formula	theory	remark	result
amorphous (SnO2)0.659(In2O3)0.136(MgO)0.205	r²SCAN+rVV10	a learned potential made the glass	mass per unit volume 6.267 g/cm^3; elastic modulus 127 GPa; mean number of nearest neighbours around a cation 5.75; average bond distance 2.089 Å; ΔEf -1.93 eV per atom
amorphous Fe64Ni18B10P8 (at.%)	r2SCAN	a learned potential made the glass	mass per unit volume 7.483 g/cm^3; ⟨CN⟩ 12.2; average bond distance 2.508 Å; ΔEf -0.0396 eV per atom
amorphous Si0.75Y0.25O0.341N1.023	r²SCAN+rVV10	a learned potential made the glass	mass per unit volume 3.642 g/cm^3; elastic modulus 178 GPa; mean number of nearest neighbours around a cation 4.61; average bond distance 1.963 Å; ΔEf -1.77 eV per atom
amorphous Al67Si21B12 oxide	r²SCAN+rVV10	a learned potential made the glass	mass per unit volume 2.856 g/cm^3; elastic modulus 114 GPa; mean number of nearest neighbours around a cation 4.30; average bond distance 1.739 Å; ΔEf -3.05 eV per atom
amorphous (HfO2)0.606(Al2O3)0.143(ZrO2)0.251	r²SCAN+rVV10	a learned potential made the glass	mass per unit volume 7.302 g/cm^3; elastic modulus 149 GPa; mean number of nearest neighbours around a cation 6.05; average bond distance 2.057 Å; ΔEf -3.59 eV per atom
amorphous Si0.7B0.16Mg0.14O0.41N0.913	r²SCAN+rVV10	a learned potential made the glass	mass per unit volume 2.767 g/cm^3; elastic modulus 170 GPa; mean number of nearest neighbours around a cation 3.91; average bond distance 1.743 Å; ΔEf -1.56 eV per atom
amorphous (Ta2O5)0.471(HfO2)0.529	r²SCAN+rVV10	a learned potential made the glass	mass per unit volume 7.814 g/cm^3; elastic modulus 97.6 GPa; mean number of nearest neighbours around a cation 5.77; average bond distance 2.007 Å; ΔEf -3.24 eV per atom
amorphous (Al2O3)0.394(SiO2)0.425(La2O3)0.181	a learned potential	-	density (d) 3.663 g/cm^3; number density 73.41 atoms/nm³; mean cation co-ordination number 4.861